DFT results

1. GaBa₃N₃HF (space group Pnma): Meep, on r²SCAN with the gap of HSE06 193 nm extinction ratio as a wire-grid polarizer 24.6 dB, TM transmittance of the wire-grid polarizer at 193 nm 29 %
2. TlSb₂O₆ (space group P-31m), (0001) face: r²SCAN+rVV10 (remark: perhaps lowered by a distortion) surface energy σ 0.25 J m⁻²
3. BaAs2O6 (space group P-31m), wavelength: 193, thickness: 2000, diameter: 80, bias: 5, gap: HSE06, bands: semilocal: HSE06, with r²SCAN's spin-orbit correction computed band gap energy Eg of the photodiode material 5.59 eV
4. SLAO (space group P2₁/c), temperature: 300: Boltzmann equation in r²SCAN average lattice thermal conductivity at 300 K from the Boltzmann transport equation with r2SCAN 2.53 W/(m·K), minimum principal component of κph(300 K) from the BTE at the r²SCAN level 2.14 W/(m·K), ratio of largest to smallest principal lattice thermal conductivity at 300 K from the phonon Boltzmann equation at the r²SCAN level 1.37, r2SCAN average phonon linewidth-to-frequency ratio at 300 K 3.0 %, off-diagonal share of κ_lat at 300 K with the r2SCAN meta-GGA 20 %; vs experiment: SrLaAlO4 (I4/mmm): thermal conductivity = 6.1 W/(m K) (single crystal, Yb-doped laser crystal)